Calculated properties

With DFT-r2SCAN, we obtain for the Ta2Ni7 (001) surface in C2/m (no spin) an electron work function of 4.45 eV.
Calculations on CaTiO3 (calcium titanium trioxide) in R-3 with DFT-r2SCAN yield a B0 of 150 GPa. Experimentally, CaTiO3 (GdFeO3-type perovskite, Pnma) has a bulk modulus of 171 GPa (isothermal, from high-pressure compression).
With DFT-r2SCAN, we obtain for Mg3Rh3Sn in R-3m a volume of 17.0 Å3/atom.
Calculations on interstitial B in HfZr2C2 in C2/c with DFT-r2SCAN yield a B binding energy (one added atom) of 1.34 eV, a partial atomic volume of a single added B atom of 3.8 Å^3 and a ΔM_tot of the cell on adding one B atom of 0.00 Bohr magnetons.